[PBEsol] Co5Fe3 in P4mm, chromium substitutional on iron (CrFe) (site 1 of 3), 1 out of 12 (remark: doubtful): substitution energy = 0.72 eV